DFT results

We ran PBEsol on HSE06 geometries on a defect pair of a Zr monovacancy and an O monovacancy in baddeleyite (zirconia) (charge -3, spin 1/2, on the O site with 3 Zr at a mean 2.09 Å, about C1 symmetry, nucleus: Zr with 6 O at 2.05 to 2.27 Å, 3.43 Å from the atom with the most spin) and found that its net unpaired spin inside the atomic Voronoi polyhedron is 0.280 electrons.

We ran r2SCAN on an O atom (bonded to 2 In and 2 Zn at 2.07 to 2.11 Å) in amorphous indium zinc oxide with an atomic In:Zn ratio of 2:1 (defect-free, melt-quenched sample 2) (remark: such values missed their lab check; a learned potential made the glass; the sign means little, as η is near 1) and found that its ¹⁷O QCC (C_Q) is -3.22 MHz and its asymmetry parameter η of the electric field gradient tensor is 0.96.

We ran HSE06 on HfO$_{2}$ (polar orthorhombic Pca2₁) doped with Lu on 12.5% of the cation sublattice and charge-balanced by vacancies on 3.12% of O sites (fully relaxed Hf$_{28}$Lu$_{4}$O$_{62}$ supercell, one special quasi-random structure) and found that its mean static k value at fixed strain is 21.7, its ε$_{11}$^S (static, a = long axis) is 18.6, its static relative permittivity ε$_{r}$ along the b axis at constant strain is 21.8 and its clamped static relative permittivity along the polar axis c is 24.7.

We ran r2SCAN+SOC on Pt$_{5}$La in P6/mmm (crystal structure from r2SCAN) and found that its average carrier speed at the Fermi level is 4.58 ×10⁵ m/s.

We ran PBEsol ΔSCF on HSE06 geometries on a Hf atom (bonded to 5 O at 1.99 to 2.25 Å; 2.0 Å from the defect's centre; 2.7 Å into the amorphous HfO2 from the interface) at an O vacancy (charge 0; 4.2 Å into the amorphous HfO2 from the interface) in a stack of HfO$_{2}$/Si(001) interface (remark: atoms' shifts narrowly missed their lab check; one small model of the interface; the frozen core made Hf's shifts 21% too large in test molecules) and found that its Hf 4f binding energy shift relative to the average inside the defect-free amorphous HfO$_{2}$ is -0.46 eV, its initial-state (IS) core-level shift ΔE$_{IS}$ of Hf 4f, with the mean binding energy inside the defect-free amorphous HfO$_{2}$ taken as zero is 0.09 eV and its Hf 4f final-state shift, referenced to the mean peak position in the interior of the pristine amorphous HfO$_{2}$ is -0.55 eV.

When HfO$_{2}$ (polar orthorhombic Pca2₁) doped with Sr on 3.12% of the cation sublattice and charge-balanced by vacancies on 1.56% of O sites (biaxially strained (-1%) (001) film, single Hf$_{31}$SrO$_{63}$ SQS, coherent polarization reversal, O-crossing path through Pbcm (cation planes traversed)) is calculated with r2SCAN+rVV10 (remark: this method missed its lab check; real films switch at far lower fields), the intrinsic coercive field from the maximum slope of the switching path, forward is 20.7 MV/cm and the intrinsic coercive field from the maximum slope of the switching path, backward is 19.7 MV/cm.

We ran r2SCAN+rVV10//rev-vdW-DF2 on the loss of one H atom from adsorbed SiH$_{2}$Cl to the Ni/Si-terminated NiSi(111) surface, leaving SiHCl* and H* (remark: the same calculation in rev-vdW-DF2 missed its lab check) and found that its transition-state energy relative to the adsorbed reactant is 0.36 eV.

We ran RPBE ΔSCF on r2SCAN+rVV10 geometries on a surface Ru atom (bonded to 9 Ru, and to Cl of the adsorbate; 1.2 Å below the adsorbate-free surface's top heavy atom; one of 3 alike) beside reacted InCl3 (split into In (on Ru) and 3 × Cl (on Ru)) on Ru(0001) surface with a 1/4 ML p(2×2) oxygen adlayer in hcp hollow sites (0.99 nm⁻² coverage) (remark: its lab check passed, but had no case like this; other products may be lower) and found that its E$_{B}$(Ru 3d5/2) (E$_{F}$ = 0, calibrated to one experimental line) is 279.77 eV and its ΔBE(Ru 3d5/2) vs. the substrate peak is -0.22 eV.

We ran r2SCAN on Ru on Mo's site at the stacking fault on (110) in MoSi2 in I4/mmm (with a shift of 1/4[1-11]) (remark: not checked against measurements) and found that its E$_{seg}$ at the site nearest the fault plane, negative for binding is -0.108 eV.

When a C atom (bonded to H, 2 C and Os; one of 10 alike) of gaseous bis(cyclopentadienyl)osmium (OsCp2) (gas phase, single molecule) is calculated with RPBE ΔSCF on r2SCAN+rVV10 geometries (remark: its lab check passed, but lacked some of these elements), the C 1s XPS binding energy on the vacuum scale with single-line experimental calibration is 290.10 eV and the ΔE$_{B}$(C 1s) relative to C bound to 4 H in CH$_{4}$(g) is -0.75 eV.

We ran r2SCAN on a pair of Mn atoms, each substituting for Co, in Co (cobalt) in Fm-3m (108-site supercell, 4.98 Å apart, on lattice sites 4.97 Å apart, sharing 1 host neighbour, parallel moments) and found that its local magnetic moment on Mn is 3.43 Bohr magnetons.

We ran HSE06 ΔSCF on r2SCAN+rVV10 geometries on a Si atom (in C4H12NSi; bonded to 2 C and N, and to N of the surface) of reacted SiMe2(NMe2)2 (split into C4H12NSi (on Al and N) and C2H6N (on Al)) on pristine AlN(10-10) (1.08 nm⁻² coverage) (remark: its lab check passed, but had no case like this; other products may be lower) and found that its BE(Si 2p3/2) relative to E$_{vac}$ of the surface prior to adsorption (single-line experimental calibration) is 106.19 eV.

When the P21/c monoclinic phase of Hf$_{0.5}$Zr$_{0.5}$O$_{2}$ with Mg dopants at 3.12% of cation sites and charge-neutralizing O vacancies at 1.56% of sites (lattice-matched to the polar phase's (001) plane under -3% biaxial strain, own minimum-energy orientation, cation disorder from a single Zr$_{16}$Hf$_{15}$MgO$_{63}$ SQS) is calculated with LDA (remark: not checked against measurements), the shortest pseudocubic lattice parameter is 4.846 Å, the b$_{pc}$ (a$_{pc}$ ≤ b$_{pc}$ ≤ c$_{pc}$) is 5.032 Å and the maximum pseudocubic lattice parameter is 5.354 Å.

When the splitting of GeF$_{3}$-H at the Ge-H bond by F⁻ under aqueous conditions (3 added explicit waters, c(etchant) = 1 mol/L, along the associative path) is calculated with r2SCAN-D4/SMD//B3LYP-D4 (remark: this method missed its lab check; the change with temperature is unreliable; ωB97M-V's barriers for Ge and SiGe are far above those from measured etch rates), the per-bond log10 TST rate (rate in s⁻¹) for 1 M etchant at T = 80 °C is 0.8.

When the reaction AlMe2(OiPr) → AlMe2* + OiPr* (AlMe2(OiPr) = isopropoxodimethylaluminium) on bare copper(111) (surface cell area 0.88 nm², p = 10 Pa) is calculated with transition-state theory on optB88-vdW//r2SCAN+rVV10 (remark: r2SCAN+rVV10 missed its lab check on sticking probabilities; the product can fall back, so it assumes a further step that takes 1 s; with estimated vibrations), the log10 of the net turnover frequency in s⁻¹ at 150 °C, neglecting competing reactions is -9.2, the log10 of the net turnover frequency in s⁻¹ at 250 °C, neglecting competing reactions is -9.5, the log10 of the net turnover frequency in s⁻¹ at 350 °C, neglecting competing reactions is -10.3 and the log10 of the net turnover frequency in s⁻¹ at 450 °C, neglecting competing reactions is -10.9.

We ran transition-state theory on ωB97M-V//r2SCAN+rVV10 on the reaction Hf(NO3)4 → Hf(NO3)3* + NO3* (with one of the surface's OH pulled off it and onto the Hf) on OH-terminated amorphous Ta$_{2}$O$_{5}$ (4.7 OH nm⁻²) (surface cell area 1.27 nm², p = 10 Pa) (remark: r2SCAN+rVV10 missed its lab check on sticking probabilities; one patch of a glass that a learned potential made; the product can fall back, so it assumes a further step that takes 1 s; the slab has a lower form; with estimated vibrations) and found that its log10 of the net turnover frequency in s⁻¹ at 150 °C, neglecting competing reactions is -6.4, its log10 of the net turnover frequency in s⁻¹ at 250 °C, neglecting competing reactions is -5.1, its log10 of the net turnover frequency in s⁻¹ at 350 °C, neglecting competing reactions is -4.2 and its log10 of the net turnover frequency in s⁻¹ at 450 °C, neglecting competing reactions is -3.7.